4H-silicon carbide, Cu replacing Si, 4H polytype, charge -1, spin 1, on the hexagonal site of Si, about C3v symmetry, nucleus: Cu with 4 C at 2.00 to 2.03 Å, part of the defect and with the most spin | r2SCAN on HSE06 geometries (remark: not checked against measurements; not fully relaxed) | ⁶³Cu quadrupole coupling constant CQ 70.2 MHz
B4 zinc(II) oxide, N–Cu defect pair (N_O–Cu_Zn), charge 0, spin 1, about C1 symmetry, nucleus: Cu with 1 N at 1.82 Å and 3 O at 1.98 to 2.02 Å, part of the defect and with the most spin | r2SCAN on HSE06 geometries (remark: not checked against measurements) | ⁶³Cu quadrupole coupling constant CQ -84.7 MHz
diamond cubic silicon, Cu–Zn defect pair (Cu_i–Zn_Si), charge +1, spin 1, about C3v symmetry, nucleus: Cu with 1 Zn at 2.34 Å and 6 Si at 2.55 to 2.58 Å, part of the defect, 2.58 Å from the atom with the most spin | PBEsol on HSE06 geometries (remark: not checked against measurements; the ground state is unsure; probably depends on the cell's size) | ⁶³Cu quadrupole coupling constant CQ -0.35 MHz
alpha-quartz silicon dioxide, Cu–B defect pair (Cu_i–B_Si), charge -1, spin 1/2, about C2 symmetry, nucleus: Cu with 2 O at 2.07 Å and 1 Si at 2.34 Å, part of the defect and with the most spin | DD-PBE0 on HSE06 geometries (remark: not checked against measurements; this charge is never the stable one) | ⁶³Cu quadrupole coupling constant CQ -34.7 MHz
monoclinic gallium(III) oxide, Cu replacing Ga, charge 0, spin 1, on the Ga site with 6 O at a mean 2.00 Å, about Cs symmetry, nucleus: Cu with 6 O at 1.94 to 2.05 Å, part of the defect and with the most spin | DD-PBE0 on HSE06 geometries (remark: not checked against measurements) | ⁶³Cu quadrupole coupling constant CQ 5.00 MHz